Simulation summary

Within r²SCAN, LiTi2S4 (C2/m, no. 12) (metal: Li, role: cathode) is found to have a mean Li half-cell voltage on discharge to 1.5 V of 1.84 V, a gravimetric Li capacity (1.5 V lower cut-off) of 116 mAh/g and a volume change on Li uptake down to 1.5 V of 3 %.